Calculated properties

compound  symmetry  theory  result
GaCu₂YGe  #129  r²SCAN  elastic constant (C11) 199 GPa; elastic constant (C12) 43.7 GPa; elastic constant (C13) 85.1 GPa; elastic constant (C33) 167 GPa; elastic constant (C44) 64.2 GPa; elastic constant (C66) 53.0 GPa
Pt₄MgSr₂Sb₃  #115  r²SCAN  plasma frequency 4.21 eV; rms Fermi velocity 6.19 ×10⁵ m/s; resistivity times mean free path 18.3 ×10⁻¹⁶ Ω m²; lowest plasma frequency 3.90 eV; highest plasma frequency 4.36 eV; resistivity times mean free path along best axis 16.0 ×10⁻¹⁶ Ω m²
Cs₂PO₃F  #62  r²SCAN  mean Bader charge (Cs) 0.90 e; mean Bader charge (P) 3.83 e; mean Bader charge (O) -1.59 e; mean Bader charge (F) -0.87 e
In₃ScY₂Te₆  #12  r²SCAN+rVV10  bulk over shear modulus 1.51; longitudinal sound speed 3.35 km/s; transverse sound speed 1.98 km/s; mean sound speed 2.20 km/s; Debye temperature 206 K; minimum lattice thermal conductivity 0.40 W/(m K)
Sc2ZrCu3Al3  Amm2  r²SCAN  plasma frequency 3.17 eV; rms Fermi velocity 3.58 ×10⁵ m/s; resistivity times mean free path 18.6 ×10⁻¹⁶ Ω m²; lowest plasma frequency 2.33 eV; highest plasma frequency 4.31 eV; resistivity times mean free path along best axis 10.3 ×10⁻¹⁶ Ω m²
AlAuPd  #189  r²SCAN  interband ε2 (0.5 eV) 19; interband ε2 (0.75 eV) 15; interband ε2 (1 eV) 18; interband ε2 (1.25 eV) 25; interband ε2 (1.5 eV) 32; interband ε2 (2 eV) 26
La3ThN4  Cmmm  r²SCAN  permittivity at 633 nm (ε1) 5.2; permittivity at 633 nm (ε2) 1.9
Ga₂CuPt₄Fe  #123  r²SCAN  colour CIELAB (L*) 78; colour CIELAB (a*) -2; colour CIELAB (b*) 7; colour CIELAB (C*) 8